According to PBE0-1/3, Cu2CdSnTe4 (I-42m) (remark: doubtful) has a calculated largest Eg near the Fermi energy of 1.812 eV.